Computed values

[PBE] GaB3P4 (P-43m), P-42m order (remark: doubtful: it includes the strain energy of another functional's geometry): energy relative to the ordered P-43m structure = -0.013 meV/atom